First-principles data

We ran r2SCAN on an O atom (bonded to 1 In and 2 Ga; 3.22 Å from the defect) at interstitial H (charge -1; as a hydroxyl; nearest metals Ga at 2.3 Å, Ga at 2.4 Å, In at 2.5 Å, Ga at 2.6 Å and In at 2.9 Å) in amorphous In-Ga-Zn oxide (In:Ga:Zn = 1:2:1) (remark: such values missed their lab check; a learned potential made the glass; metals trap two of the electrons, and in HSE06 such forms are almost never as stable as charge +1; includes a lasting rearrangement of the glass) and found that its ¹⁷O QCC (C_Q) is 5.98 MHz and its quadrupolar asymmetry is 0.12.

We ran ωB97M-V//ωB97X-D3(BJ) on the gas-phase reaction of copper acetylacetonate, Cu(acac)2, with NH2 to form Cu(CH3C(O)CHC(CH2)O)(acac) and NH3 (acac: acetylacetonate) and found that its transmission coefficient κ (Eckart tunneling, highest TS, 100 °C) is 9, its transmission coefficient κ (Eckart tunneling, highest TS, 200 °C) is 3.8, its transmission coefficient κ (Eckart tunneling, highest TS, 300 °C) is 2.5 and its transmission coefficient κ (Eckart tunneling, highest TS, 400 °C) is 1.9.

When randomly distributed substitutional In on Mo sites in cubic Mo (Im-3m) (concentration of 3.0 per 100 host sites) is calculated with PBEsol, the root-mean-square displacement of atoms from their ideal lattice positions is 0.04 Å and the maximum principal strain across cells, referenced to the volume-matched perfect crystal, with an uncertainty of up to 2 percentage points is 0.1 %.

We ran r2SCAN on PtAl2 (Fm-3m) (fluorite-type structure, in shear on (110) along [1-10], other stresses relaxed) and found that its energy increase ΔE relative to the unsheared crystal at 1.4% shear strain is 0.4 meV per atom, its energy increase ΔE relative to the unsheared crystal at 3.5% shear strain is 2.3 meV per atom, its energy increase ΔE relative to the unsheared crystal at 7% shear strain is 9.3 meV per atom and its energy increase ΔE relative to the unsheared crystal at 10.5% shear strain is 21.1 meV per atom.

We ran PBEsol on wurtzite GaN alloyed with Ca and Sn at 4.17% and 4.17% of the cation sites, respectively (stress-free, one Ga44Ca2Sn2N48 SQS, homogeneous ferroelectric reversal along the path through the layered-hexagonal nonpolar reference) (remark: the same calculation in r2SCAN+rVV10 missed its lab check; real films switch at far lower fields) and found that its E_c (intrinsic, max. path slope, forward) is 36.8 MV/cm and its intrinsic E_c from the steepest slope of the path (backward) is 36.8 MV/cm.

We ran PBEsol on HSE06 geometries on the (Ti_Zr–F_O) defect complex in monoclinic ZrO2 (charge 0, spin 1/2, on the O site with 3 Zr at a mean 2.09 Å, about C1 symmetry, nucleus: Zr with 7 O at 2.07 to 2.26 Å, 3.41 Å from the atom with the most spin) (remark: hardly checked against measurements for such a metal; the isotropic part lacks core polarization) and found that its Zr-91 spin-dipolar hyperfine constant A_dip (A∥ = A_iso + 2A_dip) is 0.04 MHz.

We ran HISS on O-site F in amorphous Ga-Zn mixed oxide ([Ga]:[Zn] = 1:1) (on O site, pre-defect bond distances 1.91 Å to Ga and 1.98/2.00/2.02 Å to Zn) (remark: a learned potential made the glass; not checked against measurements; one site in one model) and found that its Fermi level, counted upwards from the conduction band minimum, at which the ion takes two electrons and parts into a neutral O vacancy and a distant ion (charge +1) is 0.51 eV.

We ran rev-vdW-DF2 on the surface reaction cyclo[CH2CH2CH2CH2CH](ads) → cyclo[CH2CH2CH2CHCH](ads) + H(ads) on Pt(111) (remark: not checked against measurements) and found that its ΔE_rxn (species adsorbed separately) is -0.44 eV.